DFT results

When La₂GeSiO₇ in Cm is calculated with PBE, the average La-site bond length (6 nearest neighbors) is 2.434 Å.